crystal & case & method & remark & incremental reaction energy per added molecule (3.19 → 3.99 nm⁻², negative if exothermic) [eV] \\
\hline
bare RuAl(110) & ordered monolayer of the phosphonic acid C18H39O3P (R-PO(OH)2 → RPO3H* + ½ H2, R = octadecyl) & BEEF-vdW on rev-vdW-DF2 geometries & not checked against measurements; r2SCAN+rVV10's magnetism here may be an artefact; a small difference, which magnifies errors & -2.4 \\